Simulation summary

At the PBE level, cubic perovskite HfPbO$_{3}$ (remark: doubtful) shows a mean nearest-neighbor separation of 2.248 Å and a ⟨d⟩ from the Hf site to its 6 NNs of 2.076 Å.